free pair of neutral lithium and technetium atoms, lowest state found, E(AB) − E(A) − E(B) / scalar-relativistic Hartree-Fock (remark: not checked against measurements) / potential energy of interaction with the atoms 0.35 Å apart: 803.4 eV / potential energy of interaction with the atoms 0.4 Å apart: 569.7 eV / potential energy of interaction with the atoms 0.45 Å apart: 411.3 eV / potential energy of interaction with the atoms 0.5 Å apart: 302.8 eV / potential energy of interaction with the atoms 0.6 Å apart: 173.9 eV / potential energy of interaction with the atoms 0.7 Å apart: 106.3 eV
AlNi (space group No. 221), Mo diffusion via vacancies, substitutional on the Ni site, paired with V_Ni / DFT-r2SCAN (remark: not checked against measurements; an upper bound; activation energies built on it missed their lab check) / migration barrier in all three dimensions: 2.82 eV / energy of the highest solute–vacancy exchange transition state above the lowest-energy solute–vacancy pair: 2.60 eV
low-density amorphous InGaZnO₄ (4.75 g/cm³), O atom (bonded to 1 Ga and 2 Zn; 3.67 Å from the defect) at interstitial H (charge -1; as a hydroxyl; nearest metals Zn at 2.5 Å, In at 2.9 Å, Ga at 3.3 Å, Ga at 3.4 Å and Zn at 3.6 Å) / DFT-r2SCAN (remark: not checked against measurements; a learned potential made the glass; it may ionize in a larger cell; metals trap two of the electrons, and in HSE06 such forms are almost never as stable as charge +1; without the cell's charged background, about 0.2 eV higher per unit of positive charge; with the core hole its sign may differ) / O 1s XPS binding energy shift (initial-state approximation) referenced to the mean of all O sites in the defect-free film: -0.05 eV / O 1s binding energy shift without final-state effects, relative to the same atom in the absence of the defect: 0.08 eV
AlRu (space group No. 221), Sn diffusion via vacancies, substitutional on the Al site, paired with V_Al / PBEsol on r²SCAN geometries (remark: not checked against measurements; a structure wasn't relaxed in its final electronic state; activation energies built on it missed their lab check) / migration barrier in all three dimensions: 3.37 eV / energy of the highest solute–vacancy exchange transition state above the lowest-energy solute–vacancy pair: 3.35 eV
the reaction Al(Me-amd)(C2H5)2* → Al(C2H5)2* + Me-amd* on Al/Co-terminated CoAl(110), Me-amd: N,N'-dimethylacetamidinate / rev-vdW-DF2 (remark: this method missed its lab check) / Ea from the adsorbed reactant: 0.12 eV / apparent activation energy relative to the gas-phase reactant: -1.81 eV
the Si vacancy on Hf/Si-terminated CuAl2-type Hf2Si(101), ideal cut, lowest-energy termination / DFT-PBEsol (remark: the same calculation in r2SCAN missed its lab check on pure metals' adatoms; this ideal face wouldn't be stable in equilibrium) / diffusion barrier Em along [1̄1̄1]: 2.33 eV / Ea of diffusion ∥ [1̄1̄1], formation energy included, stoichiometric crystal at 300 °C: 3.70 eV / migration barrier perpendicular to [1̄1̄1]: 3.02 eV / activation energy Q for diffusion transverse to [1̄1̄1], formation plus migration, at exact stoichiometry and 300 °C: 4.38 eV
the reaction CN* → C* + N* on Si-terminated NiSi2(111) / harmonic transition-state theory on r²SCAN+rVV10//rev-vdW-DF2 (remark: the same calculation in rev-vdW-DF2 missed its lab check on barriers; the surface itself rearranges; a lower minimum than the products' lies just after the saddle; a much lower path may exist) / log10 of the reverse rate constant in s⁻¹ at 300 °C, per site at unit coverages: 7.7
adlayer of Cp on Al-terminated γ-TiAl(110), simulation cell of 1.37 nm² in the surface plane / optB88-vdW//rev-vdW-DF2 (remark: not checked against measurements; the surface itself rearranges) / average formation energy per adsorbed species at 5.1 per square nanometre, relative to CH₄ and H₂ in the gas phase: 5.80 eV
amorphous In₃GaZn₂O₈ with an amorphous HfO₂ overlayer, model's 19 Hf atoms bonded to six O in the amorphous HfO2 in a stack / PBEsol on HSE06 geometries (remark: atoms' shifts narrowly missed their lab check; one small model of the interface; the frozen core made Hf's shifts 21% too large in test molecules) / mean initial-state Hf 4f core-level shift (CLS), referenced to the average BE inside the a-HfO₂: -0.05 eV / minimum initial-state Hf 4f core-level shift relative to the mean line inside the amorphous HfO₂: -0.46 eV / upper end of the range of initial-state Hf 4f binding-energy shifts from the average line inside the a-HfO₂: 0.47 eV
gas-phase dissociative ionization e⁻ + Ga(MeCp)Me2 → Ga(MeCp)Me + CH3⁺ + 2 e⁻ / r²SCAN-D4//ωB97X-D3(BJ) (remark: not checked against measurements) / 0 K thermochemical limit for the reaction: 13.06 eV
wurtzite AlN with Ca on 12.5% of the cation sites and Si on 12.5% of the cation sites, stress-free, one quasi-random Al36Ca6Si6N48 cell / DFT-PBEsol (remark: the same calculation in r2SCAN+rVV10 missed its lab check) / kt²: 7.5 %
interstitial Mo inside the layer in free-standing monolayer 2H-WSe2 / dielectric-dependent range-separated hybrid r²SCAN (remark: the same atoms are lower as another defect; such values missed their lab check) / (+/0) defect level above the top of the valence band: 0.83 eV / (+/0) defect level below the bottom of the conduction band: 1.75 eV / vacuum-aligned ε(+1/0): -4.94 eV / (0/-) defect level above the top of the valence band: 2.11 eV / (0/-) defect level below the bottom of the conduction band: 0.47 eV / vacuum-aligned ε(0/-1): -3.66 eV